Simulation summary

Compound & Space group & System & Method & Remark & Result \\
\hline
cation–anion codoped Pca2₁ ZrO$_{2}$ (Al on 6.25% of cation sites, Cl on 3.12% of anion sites) & - & fully relaxed, single Zr$_{30}$Al$_{2}$O$_{62}$Cl$_{2}$ SQS & PBEsol & - & mean static permittivity (at fixed strain) 27.6; static permittivity along the long axis a (at fixed strain) 21.1; static permittivity along b (at fixed strain) 29.8; static permittivity along the polar axis c (at fixed strain) 31.7 \\
InAl$_{3}$As$_{4}$ & P-43m, No. 215 & Mo interstitial (Mo$_\text{i}$), alloy with ordered site occupancies & r2SCAN & the spin is unsure; a lower state may be missing & unpaired electrons (charge +3) 3; unpaired electrons (charge +2) 2; unpaired electrons (charge +1) 1; unpaired electrons (charge 0) 0.0; local moment on the Mo atom (charge +3, in its PAW sphere) 2.24 μB; local moment on the Mo atom (charge +2, in its PAW sphere) 1.48 μB \\